Simulation summary

## Zr3Fe2Rh in P4/mmm
vdW-DF-cx results
remark: doubtful: it includes the strain energy of another functional's geometry
E_form: -0.42 eV per atom

## Hf2Zr2CoRuSi4 in Cm
r2SCAN results
E_form: -0.91 eV per atom